| crystal | space group | case | functional | peak figure of merit with electrons at 900 K for the lattice scaled from 300 K |
|---|---|---|---|---|
| Mg2CdZn2Se5 | C2 | temperature: 300 | derived from AMSET without the carriers' screening of phonons (r2SCAN's bands fitted to HSE06's, with spin-orbit coupling), and from the phonons' Boltzmann equation (r2SCAN) | 0.174 |
| Cu2InBS4 | I-4 | - | derived from AMSET without the carriers' screening of phonons (r2SCAN's bands fitted to HSE06's, with spin-orbit coupling), and from the phonons' Boltzmann equation (r2SCAN) | 0.353 |
| NaInS2 | R-3m | - | derived from AMSET without the carriers' screening of phonons (r2SCAN's bands fitted to HSE06's, with spin-orbit coupling), and from the phonons' Boltzmann equation (r2SCAN+rVV10) | 0.562 |
| MgZnO2 | Pna21 | temperature: 300 | derived from AMSET without the carriers' screening of phonons (r2SCAN's bands fitted to HSE06's, with spin-orbit coupling), and from the phonons' Boltzmann equation (r2SCAN) | 0.030 |
| Mg2ZnBN3 | P63/mmc | - | derived from AMSET without the carriers' screening of phonons (r2SCAN's bands fitted to HSE06's, with spin-orbit coupling), and from the phonons' Boltzmann equation (r2SCAN) | 0.0338 |
| La3CuGeSe7 | P63 | - | derived from AMSET without the carriers' screening of phonons (r2SCAN's bands fitted to HSE06's, with spin-orbit coupling), and from the phonons' Boltzmann equation (r2SCAN+rVV10) | 0.59 |
| LiBiPd2O4 | P4/nmm | - | derived from AMSET without the carriers' screening of phonons (r2SCAN's bands fitted to HSE06's, with spin-orbit coupling), and from the phonons' Boltzmann equation (r2SCAN) | 0.191 |
| CdI2-type tin(IV) selenide | - | - | derived from AMSET without the carriers' screening of phonons (r2SCAN's bands fitted to HSE06's, with spin-orbit coupling), and from the phonons' Boltzmann equation (r2SCAN+rVV10) | 0.765 |